Calculated properties

We ran r2SCAN+rVV10 on the reaction [C2H3O2]* + WF6 → F* + [C2H3O2]WF5 at a full inhibitor layer of acetic acid (bound by AcOH + OH* → C2H3O2* + H2O; 3.4 per nm²) on a-SiO2 with a surface OH coverage of 4.1 per nm² (1.45 nm² supercell) (remark: an unconfirmed saddle; one patch of a glass that a learned potential made; the slab has a lower form) and found that its reacting W-O distance at the transition state is 2.21 Å, its reacting F-Si distance at the transition state is 1.92 Å, its reacting W-F distance at the transition state is 2.07 Å and its reacting O-Si distance at the transition state is 1.84 Å.